{"compound": "GaN", "system": "Mo interstitial (Mo(i)), charge +1, spin 1/2, about C3v symmetry, nucleus: Ga with 4 N at 1.92 to 1.95 Å, 4.13 Å from the atom with the most spin, mean of 3 alike", "method": "PBEsol on HSE06 geometries", "remark": "the isotropic part lacks core polarization", "⁶⁹Ga isotropic hyperfine coupling [MHz]": -3.83, "axial hyperfine coupling constant b of ⁶⁹Ga (with A∥ = a + 2b) [MHz]": 1.06}
{"compound": "monoclinic Ga2O3", "system": "Ga-site Li paired with Ga-site Sn (Li(Ga)–Sn(Ga)), charge 0, spin 1/2, on the Ga site with 6 O at a mean 2.00 Å and the Ga site with 6 O at a mean 2.00 Å, about C1 symmetry, nucleus: Ga with 4 O at 1.80 to 1.88 Å, 3.31 Å from the atom with the most spin", "method": "DD-PBE0 on HSE06 geometries", "remark": "the isotropic part lacks core polarization", "⁶⁹Ga isotropic hyperfine coupling [MHz]": -5.51, "axial hyperfine coupling constant b of ⁶⁹Ga (with A∥ = a + 2b) [MHz]": 0.47}